With PBEsol, we obtain for the (100) surface of orthorhombic ordered W0.5Mo0.5 in Cmmm (7.9 Å slab) a density of electronic states g(E) within roughly 0.2 eV on either side of the Fermi level of 1.337 states/eV per atom.